Computed values

crystal & space group & theory & result \\
\hline
cesium vanadium oxide Cs$_{2}$V$_{4}$O$_{9}$ & I$\bar{4}$2d & r2SCAN+U & E(VB) − E(VB−1) in the spin channel of the valence-band maximum 0.00 eV \\
cesium strontium molybdenum fluoride CsSrMoF$_{6}$ & Imma & r2SCAN+U & E(VB) − E(VB−1) in the spin channel of the valence-band maximum 0.00 eV; separation of the valence-band edges of the two spin channels 2.57 eV \\